Ba3NaO6Ru (space group R-3c, #167), Co_Ru center, substitution level 1/4 | DFT (r2SCAN) (remark: not the ground state) | substitution energy: 1.99 eV
Ga2PdSc3, slab cut parallel to the (101) plane, thickness ≈ 9 Å, indexed as {310} in the underlying cubic cell | hybrid DFT (HSE06) | density of states within about 0.2 eV of the Fermi level: 0.490 states/eV per atom
Al11NbTi4 (space group P4mm, #99), Ta_Nb center, substitution level 1/4 | DFT (r2SCAN) | lattice constant a: 3.908 Å | lattice constant c: 16.49 Å | mean distance from the doped site to its 12 nearest neighbours: 2.820 Å | change in volume per atom: -0.017 %
AlCoCu4Ru2 (space group R3m, #160), Sn_Al center, substitution level 1/4 | r2SCAN+rVV10 | substitution energy: 1.09 eV